First-principles data

HSE06 run on ZnPbSeTe [P3m1] finished: calculated band gap = 1.07 eV